{"compound": "SnCu₂Ag(001)", "space_group": "No. 63", "system": "6.6 Å thick", "method": "BLYP", "remark": "doubtful: it includes the strain energy of another functional's geometry", "surface energy [J/m2]": 0.35}